| compound | symmetry | method | result |
|---|---|---|---|
| tetragonal FeO6SnTi | P42nm, no. 102 | r2SCAN+U+rVV10 | crystallographic density D_x 5.41 g/cm³; formation energy with respect to competing phases 125 meV atom⁻¹ |
| trigonal Co2Hf2N5Nb | P-3m1, no. 164 | r2SCAN | crystallographic density D_x 8.32 g/cm³; formation energy with respect to competing phases 164 meV atom⁻¹; cohesive energy of the solid 6.25 eV per atom; DOS at E_F 0.17 per eV per atom |